Simulation summary

crystal, symmetry, system, method, remark, result
Si-C bond scission of SiF3-CH2OH by water in aqueous solution (cluster model of an as-made or plasma-exposed low-k film), -, "pure water, 3 explicit water molecules added, via the associative pathway", ωB97M-V/SMD//B3LYP-D4, this method missed its lab check; the change with temperature is unreliable, "overall free-energy barrier ΔG‡ (80 °C, largest climb from the reactants or any earlier minimum) 141.2 kJ/mol; base-10 logarithm of the per-bond Eyring rate (s⁻¹) in neat water at 80 °C -8.0; overall free-energy barrier ΔG‡ (160 °C, largest climb from the reactants or any earlier minimum) 155.2 kJ/mol; base-10 logarithm of the per-bond Eyring rate (s⁻¹) in neat water at 160 °C -5.8"
zirconium orthosilicate (ZrSiO4), "I41/amd, no. 141", "pair made of zirconium-site lanthanum and oxygen-site nitrogen, most favourable atomic arrangement for each defect charge", DD-r2SCAN, the pair may not be bound; not checked against measurements, "relaxation volume for q = -1, EF at the VBM 19.7 Å3; V_rel (q = -1, EF = CBM) 15.4 Å3"
"TS3 (Si–N bond cleavage by H3PO4, Si nitride model cluster Si(NH2)3-NH2, aqueous phase)", -, "4 further explicit waters, etchant at 1 mol/L, associative path; at this point: H transfer", ωB97M-V/SMD//B3LYP-D4, -, Si-N Wiberg bond order (bond to the leaving group) 0.63; IAO atomic charge at the Si centre 1.76 e; IAO charge on the leaving N -0.91 e
gallium(III) nitride (GaN), -, "pair made of gallium-site calcium and nitrogen-site phosphorus, most favourable atomic arrangement for each defect charge", DFT-HSE06, not checked against measurements, "defect relaxation volume for q = 0 24.4 Å3; slope of the defect formation energy versus biaxial strain in the (001) plane (tensile positive) for charge state 0 -638 meV/%; dE_f/dε (uniaxial stress ∥ [100], tensile ε > 0, q = 0) -217 meV/%"
amorphous Ga-Zn oxide (Ga:Zn = 2:1), -, "Ga atom (bonded to 4 O; 2.48 Å from the defect) at interstitial H (charge -1; as a hydroxyl; nearest metals Zn at 2.3 Å, Ga at 2.4 Å, Ga at 2.5 Å, Ga at 2.7 Å and Ga at 2.8 Å)", DFT-r2SCAN, "not checked against measurements; a learned potential made the glass; metals trap two of the electrons; includes a lasting rearrangement of the glass; without the cell's charged background, about 0.2 eV higher per unit of positive charge; with the core hole its sign may differ", "ΔEB(Ga 1s, initial state) with respect to the pristine-film Ga average 0.00 eV; initial-state Ga 1s core-level binding energy shift relative to the same atom in the defect-free structure -0.13 eV"
(101)-oriented alpha-cristobalite SiO2 with 4.9 Q3 Si-OH surface sites per nm², -, "band of the Si-O stretch of OH bonded to Si (one mode per cell) at the reacting site after the step O-H* + RuCp2 → O-Ru(C5H5)* + CpH, 1.6 nm² surface cell", DFT-PBEsol, not checked against measurements; the product may have lower forms, surface-normal component of the infrared intensity per cell 37 km/mol
"α-Al2O3(0001), clean to start with, with oxygen replaced by 2 chlorine atoms at 2.9 per nm²", -, "recoil ejection of AlCl from the surface, kick along the outward normal to the group fragment of 1 Al and 1 Cl as a whole with ligands that it shared with its neighbours, which has 3 Al-O and 1 Cl-Al bonds to the surface and whose Al lies 2.31 Å below the highest atom, 1.37 nm² cell at 0 K", PBEsol on r2SCAN geometries, not checked against measurements, frozen-atom removal energy (to take neutral fragment of 1 Al and 1 Cl far away with every atom frozen) 11.80 eV
zirconium monocarbide (ZrC), "Fm-3m, no. 225", "interstitial oxygen diffusion, at the energy minimum O displaces one C atom and sits on its lattice site", r2SCAN+rVV10 + harmonic transition-state theory on rescaled r2SCAN geometries and vibrations, "not checked against measurements; most of the impurity would be trapped at vacancies, so a measured diffusivity would be lower; reaching this path from the most stable site may cost more", "log₁₀[D(100 °C)/(m² s⁻¹)] -38.6; log₁₀[D(400 °C)/(m² s⁻¹)] -24.8; log₁₀[D(800 °C)/(m² s⁻¹)] -18.4; apparent activation energy of the diffusion coefficient at 400 °C 2.29 eV; log10 D0 (D0 in m²/s, T = 400 °C) -7.7"
layered hexagonal (held flat) AlN with In on 16.7% of the cation sites and Gd on 16.7% of the cation sites, -, "stress-free, one quasi-random Al32In8Gd8N48 cell", DFT-r2SCAN, not checked against measurements, ΔE relative to wurtzite 290.9 meV per formula unit
monoclinic HfO2(001) on amorphous SiO2, -, "O vacancy (charge +1; spin moment 1 μB; 5.9 Å into the monoclinic HfO2 from the interface; nearest its centre are Hf at 2.1 Å, Hf at 2.2 Å and Hf at 2.2 Å) in a stack", PBEsol on HSE06 geometries, atoms' shifts narrowly missed their lab check; one small model of the interface, "defect-induced O 1s XPS binding energy shift in the initial-state approximation, averaged over 2 atoms located 2.7 Å from the center of the defect 0.28 eV; defect-induced O 1s XPS binding energy shift in the initial-state approximation, averaged over 3 atoms located 2.9 Å from the center of the defect 0.22 eV; defect-induced O 1s BE shift in the initial-state approximation (one atom, 3.0 Å from the defect center) 0.19 eV; defect-induced O 1s BE shift in the initial-state approximation (one atom, 3.4 Å from the defect center) 0.18 eV; defect-induced O 1s BE shift in the initial-state approximation (one atom, 3.6 Å from the defect center) 0.20 eV; initial-state Hf 4f core-level shift (CLS) in binding energy due to the defect for a single atom at 3.6 Å from its centre (lower in value of 2 inequivalent sites there) 0.15 eV"
HCOOH* → CHOH* + O* on Mo(110) precovered with 1.7 (CH3)3CN/nm², -, supercell area of 1.75 nm², optB88-vdW//rev-vdW-DF2, the same calculation in rev-vdW-DF2 missed its lab check on clean surfaces' barriers; any barrier to entering the layer is left out, apparent activation energy relative to the gas-phase reactant -1.39 eV
CH3OH(ads) → CH2OH(ads) + H(ads) on acetylacetonate-covered Ir(211) (1.6 ligands/nm²), -, "1.82 nm² cell, acac: acetylacetonate", harmonic transition-state theory on RPBE//rev-vdW-DF2, "the layer has a lower arrangement that the search missed; the layer rearranges into a higher form than its reference, and a lower one may exist; the search may have missed a lower arrangement of the layer", log10 kf(200 °C) in s⁻¹ 9.6; log10 kf(300 °C) in s⁻¹ 10.1; log10 kf(400 °C) in s⁻¹ 10.4; log10 of the reverse reaction rate per site in s⁻¹ at unit coverages and 300 °C 4.6
"MoOCl4* + H* → MoOCl3* + HCl* reaction on the tetragonal polymorph of MoSi2, (110) surface, Mo/Si-terminated", -, -, harmonic transition-state theory on rev-vdW-DF2, this method missed its lab check on barriers, "log10 of the forward rate coefficient in s⁻¹ per surface site at 200 °C, for unit coverages of the reactants 0.0; log10 of the forward rate coefficient in s⁻¹ per surface site at 300 °C, for unit coverages of the reactants 2.3; log10 of the forward rate coefficient in s⁻¹ per surface site at 400 °C, for unit coverages of the reactants 4.0; log10 of the reverse reaction rate per site in s⁻¹ at unit coverages and 300 °C 5.9"
O vacancy near the interface of SiO2 on the (0001) and (000-1) faces of 4H-SiC, -, "5.6 Å into the amorphous SiO2 from interface 2, the C face, (000-1), of 4H-SiC against SiO2, total charge 0, reaction: Si-Si + H2 → Si-H + H-Si", DFT-r2SCAN, one path at one site in one model; not checked against measurements, forward activation energy 2.44 eV; ETS − EFS 2.88 eV; EFS − EIS -0.44 eV
pristine GaAs (110) facet, -, "N atom (bonded to 2 H and N, and to Ga of the surface) of intact adsorbed N2H4, surface coverage 0.74 nm⁻²", r2SCAN+rVV10, -, smallest bonded N–H distance 1.02 Å; N-H bond length (max) 1.03 Å; N-N bond distance 1.44 Å; nitrogen–gallium bond distance to the surface 2.10 Å; height h above the top non-H atom of the adsorbate-free slab 1.1 Å
amorphous In-Ga-Zn oxide (In:Ga:Zn = 3:2:1), -, "In atom (bonded to 6 O; 3.93 Å from the defect) at interstitial H (charge -1; as a hydroxyl; nearest metals Ga at 2.4 Å, Ga at 2.5 Å, Zn at 2.5 Å, In at 2.7 Å and In at 2.7 Å)", LAK on r2SCAN geometries, "such values missed their lab check, which had only other elements; a learned potential made the glass; it may ionize in a larger cell; metals trap two of the electrons, and in HSE06 such forms are almost never as stable as charge +1", C_Q(¹¹⁵In) 107 MHz
zirconium mononitride (ZrN), "Fm-3m, no. 225", "under uniaxial strain perpendicular to (110), in-plane lattice parameters fixed", DFT-r2SCAN, past the first instability in r2SCAN, minimum acoustic wave modulus ρv_min² (18% strain in tension) 11.1 GPa; minimum acoustic wave modulus ρv_min² (21% strain in tension) -8.8 GPa
C, Fd-3m, "As on C's site next to interstitial C, charge +2, C1 but nearly Cs symmetry, atom: the defect's C, with 3 C as neighbours", DFT-r2SCAN, -, "highest single-atom vibrational wavenumber with all other atoms frozen 1447 1/cm; Einstein wavenumber along the intermediate principal axis (all other atoms fixed) 1265 1/cm; ν̃_E (softest axis, all other atoms fixed) 743 1/cm"
the gas-phase silylation MoBr4 + SiH2Cl2 → Mo(SiHCl2)Br3 + HBr, -, -, r2SCAN-D4//ωB97X-D3(BJ), not checked against measurements, heat of reaction ΔH at 298 K 91.6 kJ/mol
unpassivated tetragonal W2N(001) slab with the β-Mo2N structure, -, "ordered monolayer of the carboxylic acid C19H38O2 (R-COOH → RCOO* + ½ H2, R = octadecyl), molecules packed at 3.64 per nm², 2 to a cell", r2SCAN+rVV10 on rev-vdW-DF2 geometries, this kind of calculation missed its lab check; such changes were mostly too negative, work function difference (coated minus uncoated) -1.23 eV
substoichiometric polar Pca2_1 Hf0.5Zr0.5O2 with uncompensated oxygen vacancies occupying 1.56% of the O sublattice, -, "(001) thin film, in-plane biaxial strain 0%, one Hf16Zr16O63 quasirandom supercell, homogeneous ferroelectric switching with the path passing through the tetragonal polymorph", r2SCAN+rVV10, this method missed its lab check; real films switch at far lower fields, forward intrinsic coercive field (maximum-slope estimate from the switching path) 14.4 MV/cm; backward intrinsic coercive field (maximum-slope estimate from the switching path) 14.0 MV/cm
bismuth oxyselenide (Bi2O2Se), "I4/mmm, no. 139", "(101) surface, anti-ThCr2Si2-type structure, 18.6 Å slab, relaxed in the 1×1 cell, cut between atomic planes 1.10 Å apart, with Bi outermost on both sides, for the outermost Bi atom", DFT-r2SCAN, -, outward relaxation relative to the bulk-terminated position -0.22 Å; lateral displacement relative to the bulk-terminated position 0.44 Å; Bader effective charge Q 1.60 e; minimum Bi-O distance 2.171 Å
"fully OH-capped 4H-SiC(0001) surface, one OH per topmost Si", -, "ordered monolayer of the aminosilane C11H19NSi (O-H* + R-SiMe2(NMe2) → O-SiMe2R* + HNMe2, R = benzyl), molecules packed at 3.05 per nm², 2 to a cell", r2SCAN+rVV10 on rev-vdW-DF2 geometries, "this kind of calculation missed its lab check; on the hexagonally stacked one of this polytype's two terraces; such changes were mostly too negative; the uncoated slab has two close forms, which differ in work function", "ΔWF upon coating (vacuum-level offset, band bending not included) -0.15 eV"
reaction AlCpI* → Al(Cp)* + I* on Al/Cu-terminated θ-CuAl2(101), -, -, r2SCAN+rVV10//rev-vdW-DF2, the same calculation in rev-vdW-DF2 missed its lab check, activation energy (Ea) relative to the adsorbed reactant state 0.22 eV